DFT results

We ran r2SCAN+U on Cu3PbLi4F12 (#204) and found that its η of the EFG at Cu is 0.10, its absolute value of the nuclear quadrupole coupling constant of copper is 86.7 MHz, its highest Cu NQR frequency is 43.4 MHz, its fluorine electric field gradient (Vzz) is 7.20 ×10²¹ V/m² and its η of the EFG at F is 0.04.